DFT results

Sn₄CO in P2/m, no. 10 by DFT (PBEsol) → B_0 55 GPa
LaIrGeN in P4/nmm, no. 129 by PET-OMat-S (machine-learned potential) → B_0 140 GPa
Sr2AuBiO6 in C2/m by MACE-MPA-0+D3(BJ) (machine-learned potential) → B_0 84 GPa
In₂Ga₃AlP₆ in P-4m2, no. 115 by DFT (PBEsol) → B_0 78 GPa
B5N4P in I-4 by PET-OMAD-S (machine-learned potential) → B_0 291 GPa
TaNbN in P31m, no. 157 by MACE-MPA-0 (machine-learned potential) → B_0 279 GPa
KCuC₂ in P4/mmm, no. 123 by SG4 → B_0 34 GPa
TaRhRu in P6₃/mmc, no. 194 by hybrid DFT (HSE06) → B_0 281 GPa